DFT results

Pt4Zn3Ge4 (R-3m) by r²SCAN -> average volume per atom 17.0 A^3/atom
BiP7 (P213) by r²SCAN -> average volume per atom 29.2 A^3/atom